r2SCAN predicts that bertrandite (Be4Si2O9H2) has a cohesive energy of 5.89 eV per atom.

AFQMC predicts that antifluorite beryllium carbide (on the r2SCAN structure) has a cohesive energy of 5.18 eV per atom. As measured, Be2C (Fm-3m) has a cohesive energy of 5.12 eV per atom (cubic, atomization energy from thermochemical data at 298 K).

r2SCAN predicts that MnWO4 (P2/c) has a cohesive energy of 6.05 eV per atom.

r2SCAN predicts that D0a Ni3Nb has a cohesive energy of 5.36 eV per atom.